DFT results

Formula, Symmetry, System, Method, Remark, Result
"gallium zinc oxide (amorphous, 1 Ga per 2 Zn)", -, "Zn atom (bonded to 4 O; 2.44 Å from the defect) at interstitial H (charge -1; as a hydroxyl; nearest metals Zn at 2.4 Å, Ga at 2.6 Å, Zn at 2.6 Å, Ga at 2.6 Å and Zn at 3.0 Å)", HSE06 on r2SCAN geometries, "such values missed their lab check; a learned potential made the glass; metals trap two of the electrons, and in HSE06 such forms are almost never as stable as charge +1", ⁶⁷Zn C_Q 24.1 MHz
incoming N atom adsorbed on Mo(110) with 1.7 C6H6 per nm² already on the surface, -, 1.75 nm² of surface per periodic cell, r2SCAN+rVV10//rev-vdW-DF2, the same calculation in rev-vdW-DF2 missed its lab check on clean surfaces, formation energy ΔE_f with respect to gaseous NH3 and H2 -1.05 eV
MoN, Pnma, "migration of the P interstitial, P on the N site with that atom kicked out in the ground state, along the fastest diffusion direction, [001], at 1 bar P2, assuming a dilute solution and no compound formation", r2SCAN+rVV10 + harmonic transition-state theory on rescaled r2SCAN geometries and vibrations, "not checked against measurements; the defect's cell may have distorted, which slightly raises its energy; the small cell strains the interstitial, raising its energy; the small cell strains the saddle, raising its energy; one saddle of the network is mostly a move of host atoms, with an assumed prefactor; a lower path may have been missed; reaching this path from the most stable site may cost more", log₁₀ of the permeability Φ (atoms m⁻¹ s⁻¹) at 100 °C -74.9; log₁₀ of the permeability Φ (atoms m⁻¹ s⁻¹) at 400 °C -33.8; log₁₀ of the permeability Φ (atoms m⁻¹ s⁻¹) at 800 °C -14.7
(101) face of α-cristobalite (SiO2) bearing 4.9 single silanols (≡Si–OH) per square nanometre, -, "reaction Zn-O-H* + SiH3(NiPr2) → Zn-O-SiH3* + HNiPr2 (next cycle's ligand exchange; following O-H* + ZnMe2 → O-ZnMe* + CH4 and then O-ZnMe* + H2O → O-Zn(OH)* + CH4; the grafted Zn is bonded to one O and one OH of the surface), calculated in a cell of 1.63 square nanometers", rev-vdW-DF2//r2SCAN+rVV10, not checked against measurements; the reference surface relaxed to a lower form, "E_ads before reaction (negative = bound) -0.73 eV; reaction energy after byproduct desorption, relative to the separated reactants -0.53 eV; energy of the adsorbed products relative to the separated reactants, prior to desorption -0.95 eV; desorption energy of the gaseous byproduct 0.42 eV"
Si–O bond cleavage in Si(OSiH3)2(OH)-OH (a cluster model of SiO2) by H2F3⁻ in aqueous solution, -, "3 additional explicit H₂O, etchant at 1 mol L⁻¹, associative reaction path", PBE0-D3(BJ)/SMD//B3LYP-D4, this method missed its lab check; the change with temperature is unreliable, decadic logarithm of the Eyring–Polanyi rate per bond in s⁻¹ at 80 °C with etchant at 1 mol dm⁻³ 2.9
adsorbed atomic Cl on Si-terminated NiSi2(111) precovered with 15.6 × 10¹⁴ Ni atoms/cm², -, 1.15 nm² of surface per periodic cell, r2SCAN+rVV10//rev-vdW-DF2, the same calculation in rev-vdW-DF2 missed its lab check on clean surfaces, "surface binding energy of the adsorbate, E_b (negative if bound) -3.31 eV; E_ads − E_ads(clean surface), positive if weaker 0.36 eV"
planar-constrained hexagonal h-GaN with 16.7% of the cations replaced by Ca and 16.7% by Hf, -, "on a wurtzite-phase (0001) template at 0% epitaxial strain, single quasirandom Ga32Ca8Hf8N48 supercell", DFT (PBEsol), not checked against measurements, film energy relative to the wurtzite-type film 311.6 meV per formula unit
"near-interface Si dangling bond (three N neighbours) with an extra S, Si3N4 on polar-face GaN", -, "Si3N4/GaN interface #2 (N-polar, (000-1)), 1.0 Å on the amorphous Si3N4 side", HISS, "one site in one model; the site was built around H, so may be tight; a lower structure may be missing; not checked against measurements", "energy released on binding a free S atom, with the defect in charge state 0 both before and after 3.05 eV"
chlorine-terminated Si(001)-2×1 surface, -, "reaction SiH4(g) + Cl* → SiH3* + HCl(g) (exchange with a surface group; the two bonds swap partners) at a surface Ge atom next to Si, cell cross-section 2.36 nm² parallel to the surface", HSE06-D3(BJ)//r2SCAN+rVV10, not checked against measurements; a higher saddle may lie on the way; other bonds change too; the saddle covers only a later part of the step; the saddle covers only part of the step, "energy barrier of the reverse surface reaction, from adsorbed products 1.19 eV"
tetragonal rutile SnO2, -, "Nb–vacancy pair moving on the Sn sublattice, path: the lowest for long-range travel along one line, charge -3", DFT (r2SCAN), not checked against measurements, "E_mig 3.86 eV; migration volume (positive if pressure raises the barrier) 0.3 Å3; biaxial strain sensitivity of the activation energy for migration, (001) plane, tension positive -34 meV/%; minimum strain derivative of the migration barrier over orientations, uniaxial stress along [100] (tensile strain positive) -110 meV/%; (∂E_m/∂ε)_max over orientations, uniaxial stress along [100], tension positive 96 meV/%"
bare Pt(111), -, "ordered monolayer of the carboxylic acid C3H6O2 (R-COOH → RCOO* + ½ H2, R = ethyl), 5 molecules per nm², 1 per cell", BEEF-vdW on rev-vdW-DF2 geometries, not checked against measurements, "ΔE_rxn per molecule (vs uncoated surface + gas, negative if favourable) -0.04 eV; work function of the bare surface 5.92 eV"
gas-phase dissociative electron attachment e⁻ + AlMe2(NC4H8) → AlMe2 + NC4H8⁻, -, ligand: pyrrolidino, B2GP-PLYP-D3(BJ)//ωB97X-D3(BJ), not checked against measurements, 0 K thermochemical threshold energy 3.52 eV
polar orthorhombic (Pca21) HfO2 with Se on 3.12% of the anion sites, -, "stress-free, Hf32O62Se2 cell, single domain, axis 1 the long one and 3 along the polarization as counted from fluorite", DFT (PBEsol), not checked against measurements, e33 -1.49 C/m²; e31 -1.22 C/m²; e32 -1.75 C/m²; e15 -0.20 C/m²; e24 0.65 C/m²
Ni2Si, Pnma, interstitial Al atom (Al_i), DFT (r2SCAN), not checked against measurements; it pushes an atom of Si off its site, E_sol(Al) vs. bulk Al 3.03 eV
the reaction Al(N(CH3)2)3* → Al(N(CH3)2)2* + N(CH3)2* on Al-terminated Ni2Al3(10-11), -, -, r2SCAN+rVV10//rev-vdW-DF2, the same calculation in rev-vdW-DF2 missed its lab check, reaction barrier measured from the adsorbed reactant 0.87 eV; transition-state energy referenced to the vapour-phase reactant -2.46 eV
bare α-Al2O3(1-102), -, "ordered monolayer of the phosphonic acid C6H7O3P (R-PO(OH)2 → RPO3H* + H*, R = phenyl, H* on a surface anion), 2.74 molecules per nm², 2 per cell", BEEF-vdW on rev-vdW-DF2 geometries, "not checked against measurements; protons moved, so the layer isn't quite the equation's product", "ΔE_rxn per molecule (vs uncoated surface + gas, negative if favourable) -3.78 eV"
reaction 1/2 [Cu(iPr-amd)]2(g) + 2 [AlH(CH3)2]2(g) → CuAl(s) + Al(iPr-amd)(CH3)2(g) + 2 Al(CH3)3(g) + 2 H2(g), -, "iPr-amd: N,N'-diisopropylacetamidinate", RPBE//rev-vdW-DF2, "this method missed its lab check, putting depositions too far uphill", electronic energy of reaction -1.25 eV; ΔG at 200 °C with each gas at 1 bar -3.07 eV; ΔG at 300 °C with each gas at 1 bar -3.42 eV; ΔG at 400 °C with each gas at 1 bar -3.77 eV
amorphous In-Ga-Zn oxide (In:Ga:Zn = 5:1:6), -, "O atom (bonded to 1 In and 3 Zn at 1.87 to 2.27 Å), defect-free, quenched sample 5", r2SCAN with semicore states, such values missed their lab check; a learned potential made the glass, ¹⁷O quadrupolar coupling constant C_Q 2.53 MHz
amorphous phase of In-Ga-Zn-O with 3:1:1 cation stoichiometry, -, "In atom (with a share of the trapped electrons; neighbours O at 2.23, 2.29, 2.30 and 2.39 Å; nearest metal In at 3.07 Å; 1.78 Å from the defect) at an O vacancy with one H 2.2 Å away (charge -1; as H on metal; the missing O was bonded to 4 In; the metals nearest to the vacant site are In at 1.8 Å, In at 2.0 Å, In at 2.4 Å, In at 2.6 Å and In at 3.7 Å)", DFT (r2SCAN), "a learned potential made the glass; it may ionize in a larger cell; metals trap two of the electrons, and in HSE06 such forms are almost never as stable as charge +1", number of s electrons gained within the atom's sphere on introducing the defect 0.16
AlIr, Pm-3m, "vacancy-assisted Rh migration, replacing aluminum, with an aluminum-site vacancy as its partner", RPBE on r2SCAN geometries, not checked against measurements; an upper bound; activation energies built on it missed their lab check, "activation energy for migration in three dimensions 2.01 eV; E_saddle,max (solute hops) − E_min (solute–vacancy pair) 1.47 eV"
ZrC, Fm-3m, "under uniaxial tension along [110], all other stress components relaxed", DFT (PBEsol), the same calculation in r2SCAN missed its lab check; in r2SCAN an instability sets in before the peak, ideal tensile strength (first maximum of the true stress) 54.4 GPa
reaction 3 MoH2Cp2(g) + SiCl4(g) + 14 H2(g) → Mo3Si(s) + 15 C2H4(g) + 4 HCl(g), -, -, r2SCAN+rVV10//rev-vdW-DF2, "this method missed its lab check, putting depositions too far uphill", electronic energy of reaction 1.50 eV; ΔG at 200 °C with each gas at 1 bar 0.11 eV; ΔG at 300 °C with each gas at 1 bar -0.58 eV; ΔG at 400 °C with each gas at 1 bar -1.22 eV
WN, Pm-3m, "interstitial S atom (S_i), energetically most favorable site, S dislodges N and takes its place, 4 W and 8 N around S, host N moved off regular sites", DFT (r2SCAN), "rough, from a coarse k-mesh", defect relaxation volume 14.1 Å3
ordered Mg0.25Zn0.75Se, P-43m, "F dopant on a Se site (F_Se), atomically ordered alloy, each species in equilibrium with its pure elemental phase", r2SCAN with HSE06 band edges, not checked against measurements, formation energy for E_F in the middle of the band gap -1.83 eV; stable charge state q at midgap E_F 1 e
interstitial O near the interface of amorphous HfO2 on amorphous In3GaZn2O8, -, "0.8 Å into the amorphous HfO2 from interface 2, bonded to 3 Hf + 1 Zn at charge 0, bonded to 3 Hf + 1 Zn at charge -2, Fermi level at the VBM of amorphous In3GaZn2O8, against O2 molecules", hybrid DFT (HSE06), one site in one model; not checked against measurements, E_form(q = 0) 0.87 eV; E_form(q = -1) 3.12 eV; E_form(q = -2) 4.72 eV
the gas-phase protolysis SiFI3 + HI → SiI4 + HF, -, -, PW6B95-D3(BJ)//ωB97X-D3(BJ), -, heat of reaction ΔH at 298 K 53.1 kJ mol⁻¹
zinc-blende GaP, F-43m, "N on P's site next to Si on Ga's site, charge -1, Cs symmetry, local vibrational mode: the 2nd highest of 8", DFT (r2SCAN), -, mode kinetic energy fraction on the defect N 0.91; higher of the kinetic energy distribution (KED) fractions for the 2 gallium atoms 1.96 Å from the defect's nitrogen 0.03; mode KE fraction on one Ga at 1.96 Å from defect N (lower of 2 values) 0.03; tilt of the defect N atom's oscillation direction away from ⟨110⟩ 0 deg
β-Si3N4, P63/m, "Pd on Si's site, charge 0, spin 1, about C1 symmetry, nucleus: N with 2 Si at 1.69 Å and 1 Pd at 1.95 Å, 1.95 Å from the atom with the most spin", r2SCAN on HSE06 geometries, the ground state is unsure; in a test radical the isotropic part was over 25% off the all-electron value, ¹⁴N Fermi contact hyperfine constant 7.35 MHz; axial part b of the ¹⁴N hyperfine interaction (A∥ = a_iso + 2b) 5.08 MHz
amorphous Ga-Zn oxide (Ga:Zn = 1:1), -, "Ga atom (bonded to 4 O; 3.00 Å from the defect) at interstitial H (charge -1; as a hydroxyl; nearest metals Ga at 2.3 Å, Zn at 2.4 Å, Zn at 2.6 Å, Zn at 2.7 Å and Zn at 2.9 Å)", HSE06 on r2SCAN geometries, such values missed their lab check; a learned potential made the glass; metals trap two of the electrons, C_Q(⁷¹Ga) -19.9 MHz
bare rutile TiO2(110), -, "N atom (in H3N2; bonded to H and N, and to Ti of the surface; accepting an H bond from O) of the adsorbed product of the step N2H4 → NHNH2* + H* (N2H4 dissociates at a bond to H), coverage 0.87 per nm²", r2SCAN ΔSCF on r2SCAN+rVV10 geometries, the product may have lower forms, "N 1s BE (vs. E_vac of the adsorbate-free surface, one-point calibration to experiment) 404.30 eV"
one C atom on a suspended h-BN monolayer with a six-atom vacancy formed by removing one ring, -, landing-site geometry, HSE06-D3(BJ) on r2SCAN+rVV10 geometries, -, total magnetic moment μ_tot (spin contribution) 2 Bohr magnetons; calculated Γ–Γ electronic gap with 66 membrane atoms per supercell 2.34 eV
"Ce_Zn-doped Zn2SnO4 (P4122) at 3.12% Zn-site occupancy, 7.7×10²⁰ cm⁻³", -, "periodic array of neutral dopants, site beside 4 O, at the undoped r2SCAN lattice, site symmetry 2", DFT (r2SCAN), not checked against measurements; the relaxation didn't fully converge, mean Ce nearest-neighbour bond length 2.203 Å; shortest Ce nearest-neighbor distance 2.183 Å; d_max(Ce–NN) 2.223 Å; Ce off-center displacement 0.04 Å; total spin moment per impurity 0.95 Bohr magnetons; average distance from the original host atom to its nearest neighbors before substitution 1.994 Å